isolated Fe adatom at the A-type step (square microfacet) of Pd(111); PBEsol (remark: the adatom is metastable, as it's lower once it enters or rearranges the surface); E(step foot) − E(terrace) -1.019 eV
Ru(0001) covered by a quarter monolayer of hcp-hollow O in a (2×2) structure, band of the scissor of CH2 bonded to C and Ru (one mode per cell) at the reacting site after the step Pt(MeCp)Me3 → C9H15Pt* + H* (Pt(MeCp)Me3 dissociates at a C-H bond of the ring's methyl), 1.0 nm² cell; r2SCAN+rVV10 (remark: such values missed their lab check in r2SCAN+rVV10; the product may have lower forms); harmonic vibrational wavenumber ν̃ 1401 cm^-1; ω_harm (D in place of H) 1032 cm^-1
4H-carborundum, As_Si-Vac_Si associate, on the hexagonal site of Si and the quasi-cubic site of Si, net spin 2 μB at charge +1 and 3 μB at charge 0, in a metastable form at charge +1; DD-r2SCAN (remark: the same atoms are lower as another defect; may be a broken-symmetry spin state; the spin is unsure; such barriers missed their lab check, and real ones can be far lower); hole capture barrier Eb (classical, CCD, initial charge state q = 0) 0.34 eV; nonradiative hole capture barrier in the Marcus approximation, charge state 0 before capture 0.37 eV
wurtzite CdSe (P63mc) with an I-for-Se substitution level of 2.78%, 4.9×10²⁰ per cm³, periodic array of neutral dopants, at the undoped r2SCAN+rVV10 lattice, no spin-orbit coupling; HSE06 on r2SCAN geometries (remark: not checked against measurements); Fermi level relative to the conduction band minimum of the undoped host at the same electron concentration with a jellium background 1.124 eV